At the HSE level, an Y_{Ti} center in rhombohedral BaTiO3 shows a distance from the Y atom to its nearest neighbour, O (charge +1) of 2.16 Å, a displacement of the Y atom from the lattice site (charge +1) of 0.20 Å, a distance from the Y atom to its nearest neighbour, O (charge -1) of 2.17 Å and a displacement of the Y atom from the lattice site (charge -1) of 0.13 Å.